Crystal	Symmetry	System	Functional	Result
Sr2SiO4 (strontium orthosilicate)	I4/mmm	-	vdW-DF-C09	calculated minimum direct band gap 4.680 eV
TiZr2S4Se2	P3m1	-	HSE06+D3	calculated minimum direct band gap 0.782 eV
BiLaSrBaO6	Cm	lattice parameters set to BaSrLaTaO6 values	GW (G₀W₀@r2SCAN)	calculated minimum direct band gap 4.488 eV; median optical excitation energy 10.11 eV
TiPb2O4	I4/mmm	under 9 GPa	DFT-PBEsol	calculated minimum direct band gap 1.328 eV